With r2SCAN+U+rVV10, we obtain for CoHfSnO6 in P321 an E_hull (compound itself excluded from the hull) of 120 meV atom⁻¹.